Computed values

When the (210) facet of Hf2TaSi2 (P4/mbm) is calculated with r²SCAN, the surface energy is 2.67 J/m².

We ran r²SCAN on the (10-11) surface of TiCr3Al2C2 (P3m1) and found that its surface energy is 2.10 J/m².

We ran PBEsol on the (100) facet of Cu2ZrTe3 (C2/m) and found that its work function is 4.47 eV.

When a Li interstitial defect in ordered PbZr0.4Ti0.6O3 (Pmm2) is calculated with r²SCAN, against HSE06's band edges, the defect's donor level, below the conduction-band bottom is 0.32 eV and the defect's deepest level, from the nearer band edge is 0.32 eV.